Calculated properties

r2SCAN+rVV10 predicts that BuSH adsorbed on Si(100)-(2×1), with one Cl on each dimer atom (coverage 0.85 per nm², intact) has a shortest adsorbate-surface H(ads)···Cl(surf) contact (non-bonded) of 2.87 Å.